{"formula": "intermetallic Pt2Ni4Al5Ga", "sg": "I4mm, tetragonal", "case": "dopants close together", "xc": "r²SCAN", "d_min(Ga–Ga) [Å]": 2.812}
{"formula": "intermetallic Pt8GaCu7", "sg": "P2/m, monoclinic", "case": "dopants on mutually distant sites", "xc": "r²SCAN", "d_min(Ga–Ga) [Å]": 5.293}